First-principles data

| Crystal | System | Theory | Remark | Result |
|---|---|---|---|---|
| free-standing HfO2 slab (parent phase: polar orthorhombic Pca21, orientation: (111), cation layers: 6) | polar axis c, with 1 × (OH⁻ added on the positive face and H⁺ added on the negative face), doped with 1 Al for Hf and 1 interstitial H per 45 Å² cell, dopants in the outermost cation layer at the polarization's positive face | r2SCAN on r2SCAN+rVV10 geometries | not checked against measurements; sensitive to the arrangement of H | vacuum-level offset of the doped film minus that of the undoped film (positively polarized surface relative to negatively polarized surface) 0.15 eV |
| free-standing ZrO2 slab (parent phase: polar orthorhombic Pca21, orientation: (001), cation layers: 6) | polar direction c, 1×2 lateral cell, positive face capped with 2 OH⁻ and negative face with 2 H⁺, 1 Ba atoms on the Zr sublattice and 1 vacant O site per 53 Å² cell, dopants confined to the outermost cation layer of the positive-polarity face | PBEsol on r2SCAN+rVV10 geometries | not checked against measurements; includes a lasting rearrangement of the host; sensitive to the arrangement of H | vacuum-level offset of the doped film minus that of the undoped film (positively polarized surface relative to negatively polarized surface) 0.25 eV |
| a free-standing (0001) film of 7 cation layers cut from wurtzite (P63mc) ZnO | 2×2 cell, with 2 × (OH⁻ added on the positive face and H⁺ added on the negative face), doped with 1 In for Zn and 1 N for O per 36 Å² cell, dopants in the middle layers | r2SCAN+rVV10 | not checked against measurements; sensitive to the arrangement of H; its sign can depend on which middle layer the dopants took | vacuum-level offset of the doped film minus that of the undoped film (positively polarized surface relative to negatively polarized surface) -0.44 eV |
| slab model of the tetragonal Hf0.5Zr0.5O2 (101) surface (P42/nmc, free-standing, 6 cation layers) | indexed on a 3.6 × 3.6 × 5.2 Å cell, Hf and Zr in alternate planes, with 2 H2O taken up on each face, doped with 1 Ti for Hf per 45 Å² cell, dopants in the middle layers | LDA on r2SCAN+rVV10 geometries | not checked against measurements; the doped film is only metastable; sensitive to the arrangement of H; its sign can depend on which middle layer the dopants took | change in vacuum level difference upon doping (initially higher-E_vac face minus initially lower-E_vac face) -0.02 eV |
| free-standing wurtzite (P6_3mc) AlN(0001) slab with 7 cation layers | 2×2 surface cell, positive face with 3 OH⁻ added, negative face with 3 H⁺ added, 1 Ga replacing Al per 33 Å² cell, located in the middle layers | PBEsol on r2SCAN+rVV10 geometries | not checked against measurements; sensitive to the arrangement of H; its sign can depend on which middle layer the dopants took | vacuum-level offset of the doped film minus that of the undoped film (positively polarized surface relative to negatively polarized surface) -0.08 eV |
| free-standing Hf0.5Zr0.5O2 slab (parent phase: polar orthorhombic Pca21, orientation: (001), cation layers: 6) | polar axis c, Hf and Zr in alternate planes, 1×2 cell, with 2 × (OH⁻ added on the positive face and H⁺ added on the negative face), doped with 1 Ta for Hf and 1 N for O per 53 Å² cell, dopants in the outermost cation layer at the polarization's negative face | r2SCAN on r2SCAN+rVV10 geometries | not checked against measurements; sensitive to the arrangement of H | vacuum-level offset of the doped film minus that of the undoped film (positively polarized surface relative to negatively polarized surface) -1.04 eV |
| slab model of the tetragonal ZrO2 (101) surface (P42/nmc, free-standing, 6 cation layers) | indexed on a 3.6 × 3.6 × 5.2 Å cell, with 2 H2O taken up on each face, doped with 2 Al for Zr and 1 O vacancy per 45 Å² cell, dopants in the second cation layer | r2SCAN+rVV10 | not checked against measurements; includes a lasting rearrangement of the host; sensitive to the arrangement of H | doping-induced change in the vacuum level difference (dopant-side surface minus opposite surface) -0.97 eV |
| free-standing ZrO2 slab (parent phase: polar orthorhombic Pca21, orientation: (111), cation layers: 6) | polar axis c, 1×2 cell, 2 OH⁻ on the positive face and 2 H⁺ on the negative face, doped with 1 Si for Zr per 92 Å² cell, dopants in the middle layers | PBEsol on r2SCAN+rVV10 geometries | not checked against measurements; sensitive to the arrangement of H; its sign can depend on which middle layer the dopants took | vacuum-level offset of the doped film minus that of the undoped film (positively polarized surface relative to negatively polarized surface) -0.36 eV |
| a free-standing (-111) film of 6 cation layers cut from monoclinic (P21/c) ZrO2 | with 2 H2O taken up on each face, doped with 1 Ti for Zr per 44 Å² cell, dopants in the outermost cation layer | PBEsol on r2SCAN+rVV10 geometries | not checked against measurements; sensitive to the arrangement of H | doping-induced change in the vacuum level difference (dopant-side surface minus opposite surface) -0.26 eV |
| slab model of the tetragonal Hf0.5Zr0.5O2 (101) surface (P42/nmc, free-standing, 6 cation layers) | indexed on a 3.6 × 3.6 × 5.2 Å cell, Hf and Zr in alternate planes, with 2 H2O taken up on each face, doped with 2 La for Hf and 1 O vacancy per 45 Å² cell, dopants in the outermost cation layer at the face with the higher vacuum level before doping | PBEsol on r2SCAN+rVV10 geometries | not checked against measurements; includes a lasting rearrangement of the host; sensitive to the arrangement of H | change in vacuum level difference upon doping (initially higher-E_vac face minus initially lower-E_vac face) -0.87 eV |
| free-standing Hf0.5Zr0.5O2 slab (parent phase: polar orthorhombic Pca21, orientation: (001), cation layers: 6) | polarization along c, alternating Hf and Zr planes, 1×2 surface cell, 2 × (OH⁻ on +P, H⁺ on −P), 2 Ga on Hf sites and 1 O vacancy per 53 Å² cell, dopants in the surface cation layer on the −P side | r2SCAN on r2SCAN+rVV10 geometries | not checked against measurements; includes a lasting rearrangement of the host; sensitive to the arrangement of H | vacuum-level offset of the doped film minus that of the undoped film (positively polarized surface relative to negatively polarized surface) 0.02 eV |